Simulation summary

## a-InGaZnO (In:Ga:Zn = 1:3:6), O vacancy (charge +1; the missing O was bonded to 1 Ga and 3 Zn; nearest metals Zn at 1.7 Å, Zn at 2.0 Å, Zn at 2.6 Å, Ga at 2.7 Å and Ga at 3.4 Å)
hybrid DFT (HSE06) results
remark: not checked against measurements; a learned potential made the glass
relative energy E_rel (zero at the mean of the two neighboring charge states, positive for a never-stable form): 0.71 eV

## reduced-density amorphous InGaZnO₄ (ρ = 5.24 g cm⁻³), O vacancy (charge +1; the missing O was bonded to 2 Ga and 1 Zn; nearest metals Ga at 1.6 Å, Ga at 1.8 Å, Zn at 2.0 Å, Zn at 3.1 Å and Ga at 3.7 Å)
hybrid DFT (HSE06) results
remark: not checked against measurements; a learned potential made the glass
relative energy E_rel (zero at the mean of the two neighboring charge states, positive for a never-stable form): 0.77 eV

## amorphous Ga-Zn oxide (Ga:Zn = 5:1), O vacancy holding one H (charge 0; as H on metal; the missing O was bonded to 2 Ga and 1 Zn; nearest metals Ga at 1.8 Å, Zn at 2.0 Å, Ga at 2.2 Å, Ga at 2.6 Å and Ga at 2.8 Å)
hybrid DFT (HSE06) results
remark: not checked against measurements; a learned potential made the glass
relative energy E_rel (zero at the mean of the two neighboring charge states, positive for a never-stable form): 0.94 eV

## a-InGaZnO (In:Ga:Zn = 5:1:6), O vacancy holding one H (charge 0; as H on metal; the missing O was bonded to 3 In and 1 Zn; nearest metals Zn at 1.9 Å, In at 2.5 Å, Zn at 2.6 Å, In at 2.6 Å and In at 2.8 Å)
hybrid DFT (HSE06) results
remark: not checked against measurements; a learned potential made the glass; the structure isn't a minimum in HSE06; it may ionize in a larger cell
relative energy E_rel (zero at the mean of the two neighboring charge states, positive for a never-stable form): 1.21 eV

## amorphous In-Ga-Zn oxide (In:Ga:Zn = 10:1:1), O vacancy holding one H (charge 0; as H on metal; the missing O was bonded to 4 In; nearest metals In at 1.9 Å, In at 2.3 Å, Zn at 2.6 Å, In at 2.8 Å and In at 2.9 Å)
hybrid DFT (HSE06) results
remark: not checked against measurements; a learned potential made the glass; it may ionize in a larger cell
relative energy E_rel (zero at the mean of the two neighboring charge states, positive for a never-stable form): 0.99 eV

## amorphous In-Ga-Zn oxide (In:Ga:Zn = 5:1:3), O vacancy (charge +1; the missing O was bonded to 3 In and 1 Zn; nearest metals Zn at 1.9 Å, In at 2.1 Å, In at 2.2 Å, In at 2.8 Å and Zn at 3.0 Å)
hybrid DFT (HSE06) results
remark: not checked against measurements; a learned potential made the glass; it may ionize in a larger cell
relative energy E_rel (zero at the mean of the two neighboring charge states, positive for a never-stable form): 0.72 eV

## amorphous In-Ga-Zn oxide (In:Ga:Zn = 2:1:1), O vacancy (charge +1; the missing O was bonded to 2 In and 1 Ga; nearest metals In at 1.9 Å, Ga at 2.2 Å, In at 2.2 Å, Zn at 3.8 Å and In at 3.9 Å)
hybrid DFT (HSE06) results
remark: not checked against measurements; a learned potential made the glass
relative energy E_rel (zero at the mean of the two neighboring charge states, positive for a never-stable form): 0.75 eV

## amorphous In-Ga-Zn oxide (In:Ga:Zn = 4:2:3), O vacancy (charge +1; the missing O was bonded to 3 In and 1 Zn; nearest metals Zn at 2.0 Å, In at 2.1 Å, In at 2.5 Å, In at 3.0 Å and Zn at 3.6 Å)
hybrid DFT (HSE06) results
remark: not checked against measurements; a learned potential made the glass; it may ionize in a larger cell
relative energy E_rel (zero at the mean of the two neighboring charge states, positive for a never-stable form): 0.95 eV

## amorphous In-Ga-Zn oxide (In:Ga:Zn = 1:1:2), O vacancy (charge +1; the missing O was bonded to 3 In and 1 Zn; nearest metals In at 2.0 Å, Zn at 2.0 Å, In at 2.4 Å, In at 2.8 Å and Zn at 3.7 Å)
hybrid DFT (HSE06) results
remark: not checked against measurements; a learned potential made the glass
relative energy E_rel (zero at the mean of the two neighboring charge states, positive for a never-stable form): 0.86 eV

## amorphous indium zinc oxide with an atomic In:Zn ratio of 1:3, O vacancy holding two H (charge +1; as two H on metals; the missing O was bonded to 1 In and 3 Zn; nearest metals Zn at 1.9 Å, Zn at 2.1 Å, Zn at 2.2 Å, In at 2.4 Å and Zn at 3.0 Å)
hybrid DFT (HSE06) results
remark: not checked against measurements; a learned potential made the glass; the structure isn't a minimum in HSE06
relative energy E_rel (zero at the mean of the two neighboring charge states, positive for a never-stable form): 2.25 eV

## amorphous indium zinc oxide with an atomic In:Zn ratio of 1:1, O vacancy (charge +1; the missing O was bonded to 2 In and 1 Zn; nearest metals In at 2.0 Å, Zn at 2.1 Å, In at 2.3 Å, In at 3.1 Å and Zn at 3.8 Å)
hybrid DFT (HSE06) results
remark: not checked against measurements; a learned potential made the glass; it may ionize in a larger cell
relative energy E_rel (zero at the mean of the two neighboring charge states, positive for a never-stable form): 0.61 eV

## a-InGaZnO (In:Ga:Zn = 3:1:2), O vacancy holding one H (charge 0; as H on metal; the missing O was bonded to 2 In, 1 Ga and 1 Zn; nearest metals Zn at 1.9 Å, Ga at 2.0 Å, In at 2.1 Å, In at 2.2 Å and Ga at 3.7 Å)
hybrid DFT (HSE06) results
remark: not checked against measurements; a learned potential made the glass; it may ionize in a larger cell
relative energy E_rel (zero at the mean of the two neighboring charge states, positive for a never-stable form): 0.66 eV

## a-InGaZnO (In:Ga:Zn = 1:4:1), O vacancy holding one H (charge 0; as H on metal; the missing O was bonded to 1 In, 2 Ga and 1 Zn; nearest metals Ga at 1.8 Å, Zn at 2.1 Å, In at 2.3 Å, Ga at 2.5 Å and Ga at 3.5 Å)
hybrid DFT (HSE06) results
remark: not checked against measurements; a learned potential made the glass; it may ionize in a larger cell
relative energy E_rel (zero at the mean of the two neighboring charge states, positive for a never-stable form): 1.25 eV

## amorphous Ga-Zn oxide (Ga:Zn = 2:1), O vacancy (charge +1; the missing O was bonded to 3 Ga; nearest metals Ga at 1.6 Å, Ga at 1.9 Å, Ga at 2.2 Å, Zn at 3.4 Å and Ga at 3.5 Å)
hybrid DFT (HSE06) results
remark: not checked against measurements; a learned potential made the glass
relative energy E_rel (zero at the mean of the two neighboring charge states, positive for a never-stable form): 1.15 eV

## amorphous indium gallium oxide with an atomic In:Ga ratio of 3:1, O vacancy holding one H (charge 0; as H on metal; the missing O was bonded to 2 In and 1 Ga; nearest metals In at 2.0 Å, In at 2.1 Å, In at 3.4 Å, In at 3.5 Å and In at 3.7 Å)
hybrid DFT (HSE06) results
remark: not checked against measurements; a learned potential made the glass
relative energy E_rel (zero at the mean of the two neighboring charge states, positive for a never-stable form): 1.31 eV

## amorphous indium gallium oxide with an atomic In:Ga ratio of 1:2, O vacancy (charge +1; the missing O was bonded to 3 Ga; nearest metals Ga at 2.0 Å, Ga at 2.1 Å, Ga at 2.4 Å, Ga at 2.8 Å and Ga at 3.3 Å)
hybrid DFT (HSE06) results
remark: not checked against measurements; a learned potential made the glass
relative energy E_rel (zero at the mean of the two neighboring charge states, positive for a never-stable form): 1.18 eV

## amorphous indium zinc oxide with an atomic In:Zn ratio of 5:1, O vacancy (charge +1; the missing O was bonded to 3 In; nearest metals In at 2.1 Å, In at 2.5 Å, In at 2.6 Å, In at 3.1 Å and In at 3.3 Å)
hybrid DFT (HSE06) results
remark: not checked against measurements; a learned potential made the glass; it may ionize in a larger cell
relative energy E_rel (zero at the mean of the two neighboring charge states, positive for a never-stable form): 0.92 eV

## a-InGaZnO (In:Ga:Zn = 2:3:1), O vacancy (charge +1; the missing O was bonded to 2 In and 1 Ga; nearest metals In at 1.7 Å, Ga at 1.8 Å, In at 2.5 Å, Ga at 2.9 Å and Zn at 3.0 Å)
hybrid DFT (HSE06) results
remark: not checked against measurements; a learned potential made the glass
relative energy E_rel (zero at the mean of the two neighboring charge states, positive for a never-stable form): 0.52 eV

## amorphous In-Ga oxide (In:Ga = 1:1), O vacancy (charge +1; the missing O was bonded to 2 In and 1 Ga; nearest metals Ga at 1.7 Å, In at 1.9 Å, In at 2.7 Å, Ga at 3.1 Å and Ga at 3.2 Å)
hybrid DFT (HSE06) results
remark: not checked against measurements; a learned potential made the glass
relative energy E_rel (zero at the mean of the two neighboring charge states, positive for a never-stable form): 1.00 eV

## amorphous Ga2O3, O vacancy (charge +1; the missing O was bonded to 3 Ga; nearest metals Ga at 1.9 Å, Ga at 2.3 Å, Ga at 2.5 Å, Ga at 2.7 Å and Ga at 2.9 Å)
hybrid DFT (HSE06) results
remark: not checked against measurements; a learned potential made the glass; the structure isn't a minimum in HSE06
relative energy E_rel (zero at the mean of the two neighboring charge states, positive for a never-stable form): 0.83 eV

## amorphous Ga-Zn oxide (Ga:Zn = 1:2), O vacancy (charge +1; the missing O was bonded to 4 Zn; nearest metals Zn at 1.8 Å, Zn at 2.0 Å, Zn at 2.1 Å, Ga at 2.9 Å and Zn at 3.0 Å)
hybrid DFT (HSE06) results
remark: not checked against measurements; a learned potential made the glass
relative energy E_rel (zero at the mean of the two neighboring charge states, positive for a never-stable form): 0.62 eV

## a-InGaZnO (In:Ga:Zn = 1:1:4), O vacancy (charge +1; the missing O was bonded to 1 In, 1 Ga and 1 Zn; nearest metals Ga at 1.7 Å, In at 2.1 Å, Zn at 2.4 Å, In at 3.5 Å and In at 3.5 Å)
hybrid DFT (HSE06) results
remark: not checked against measurements; a learned potential made the glass; it may ionize in a larger cell
relative energy E_rel (zero at the mean of the two neighboring charge states, positive for a never-stable form): 0.66 eV

## amorphous indium gallium oxide with an atomic In:Ga ratio of 2:1, O vacancy (charge +1; the missing O was bonded to 1 In and 2 Ga; nearest metals Ga at 2.1 Å, Ga at 2.5 Å, In at 2.6 Å, In at 3.3 Å and Ga at 3.3 Å)
hybrid DFT (HSE06) results
remark: not checked against measurements; a learned potential made the glass; it may ionize in a larger cell
relative energy E_rel (zero at the mean of the two neighboring charge states, positive for a never-stable form): 0.24 eV

## a-InGaZnO (In:Ga:Zn = 3:1:1), O vacancy (charge +1; the missing O was bonded to 3 In and 1 Zn; nearest metals In at 2.1 Å, In at 2.3 Å, Zn at 2.6 Å, In at 2.7 Å and Zn at 2.9 Å)
hybrid DFT (HSE06) results
remark: not checked against measurements; a learned potential made the glass; it may ionize in a larger cell
relative energy E_rel (zero at the mean of the two neighboring charge states, positive for a never-stable form): 0.03 eV